DFT results

At the DFT (PBE) level, MoW3O12 in Im-3m shows a density ρ of 6.232 g/cm^3, an avg. NN distance rNN of 1.911 Å, a lattice constant a of 7.648 Å, an average nearest-neighbor distance around W (CN = 6) of 1.913 Å and an average nearest-neighbor distance around Mo (CN = 6) of 1.910 Å.